First-principles data

α-cristobalite SiO2(101) slab with 4.9 single Si–OH groups per square nanometer of surface, reaction O-WCl5* + NH3 → O-WCl4(NH2)* + HCl (co-reactant's ligand exchange; following O-H* + WCl6 → O-WCl5* + HCl; the grafted W is bonded to one O of the surface), 1.63 nm² cell
functional: HSE06-D3(BJ)//r2SCAN+rVV10
remark: r2SCAN+rVV10 missed its lab check on barriers
transition-state energy above the adsorbed reactants: 1.09 eV
transition state energy ETS referenced to the non-interacting reactants: 0.42 eV
reverse energy barrier from the product state before desorption: 0.81 eV